At the HISS level, a silicon-for-hafnium substitution adjacent to a silicon-for-hafnium substitution (Si_{Hf}–Si_{Hf}) in m-hafnium oxide (net spin moment: 0 μB for charge 0, 1 μB for charge -1) (remark: one charge is never the lowest (negative U); from an extrapolated curve; such values missed their lab check) shows a structural relaxation energy of the q = -1 state from the atomic positions of the q = 0 state of 3.12 eV.